| Compound | Symmetry | Theory | Formation energy from the elements [eV/atom] |
|---|---|---|---|
| InAlP2 | Pmn21 | r²SCAN+rVV10 | -0.53 |
| Au1 Cu1 Ga2 Te4 | I-4 | DFT (r2SCAN) | -0.31 |
| Br2 C1 N1 Ta1 Ti1 | Pmm2 | DFT (r2SCAN) | -1.07 |
| Ba2 Sn1 | Fm-3m | r²SCAN+rVV10 | -0.72 |
| Al1 B1 Ce1 O5 | C2/c | DFT (r2SCAN) | -3.17 |
| Mg4Ti2Ta3N9 | C2/m | DFT (r2SCAN) | -1.42 |
| B1 Cu1 S2 | Cc | DFT (r2SCAN) | -0.38 |
| La1 P1 Se4 | I41/acd | hybrid DFT (HSE06) | -1.09 |
| C32 Si31 Ti1 | P-43m | hybrid DFT (HSE06) | -0.26 |
| Ra2U2O7 | Imma | r²SCAN+U | -3.47 |
| NiMoN2 | P63/mmc | DFT (r2SCAN) | -0.33 |
| Ca6 Ce1 O8 | Fm-3m | hybrid DFT (HSE06) | -3.03 |